{"compound": "Hf_Mo defect in a free-standing 2H-MoS₂ monolayer", "method": "HSE06 hybrid DFT", "preferred charge state when the Fermi level lies at the middle of the band gap [e]": -1, "most positive stable charge state [e]": 0.00, "lower end of the range of stable charges [e]": -2}
{"compound": "zinc-blende GaAs", "space_group": "F-43m", "system": "vacancy of As, charge -1, atom: Ga with 3 As at 2.49 to 2.70 Å and 1 Ga at 2.78 Å, 2.1 Å from the defect", "method": "r2SCAN ΔSCF", "remark": "such values missed their lab check, which had only other elements; one k-point can split like atoms by about 0.3 eV", "Ga 2p XPS chemical shift relative to the defect-free host [eV]": -0.48, "initial-state component of the gallium 2p XPS chemical shift, referenced to the defect-free host [eV]": -0.33, "ΔE_B(Ga 2p) due to final-state effects (vs. the pristine host) [eV]": -0.15}
{"compound": "reaction Hf(CH3NCH2)(N(CH3)2)3* → Hf(N(CH3)2)3* + CH3NCH2* on Hf/N-terminated HfN(100)", "method": "optB88-vdW//rev-vdW-DF2", "remark": "the same calculation in rev-vdW-DF2 missed its lab check; the program warned about an electronic state; no saddle, as the path falls straight to the products", "activation energy along the proposed path, from the adsorbed reactant [eV]": 1.24}
{"compound": "gaseous Te(SiH3)Cl⁺", "system": "doublet, cation of: chloro(silyl)tellurium", "method": "ωB97X-D3(BJ)", "vibrational zero-point energy [eV]": 0.721, "lowest harmonic frequency [1/cm]": 84, "highest harmonic frequency ω_max [1/cm]": 2333}
{"compound": "amorphous GaF3", "system": "reaction Ga(CH3)2* + F* + CH4(g) → Ga(CH3)3* + HF(g) at a top Ga atom (originally bonded to 5 F), 1.39 nm² cell", "method": "rev-vdW-DF2//r2SCAN+rVV10", "remark": "not checked against measurements; a state may be metastable; one site of one small amorphous model", "ΔE of ligand uptake [eV]": 1.33}
{"compound": "Si(100)-(2×1) with two H per dimer, one on each dimer atom", "system": "reaction Si-H* + GeCl4 → Si-GeCl3* + HCl, lateral cell area: 1.18 nm²", "method": "r2SCAN+rVV10", "remark": "not checked against measurements; other bonds change too", "reaction energy with the products still adsorbed, referenced to the separated reactants [eV]": -0.41, "reaction energy to the fully separated products, referenced to the separated reactants [eV]": -0.24, "by-product desorption energy [eV]": 0.17}
{"compound": "C", "space_group": "Fd-3m", "system": "Zn on C's site", "method": "r2SCAN with HSE06 band edges", "remark": "such peaks were too low in GaN", "PL peak position for radiative electron capture by the 0 charge state [eV]": 3.06}
{"compound": "gaseous SiCpCl2⁺", "system": "singlet, cation of: dichloro(cyclopentadienyl)silicon", "method": "ωB97X-D3(BJ)", "vibrational zero-point energy [eV]": 2.422}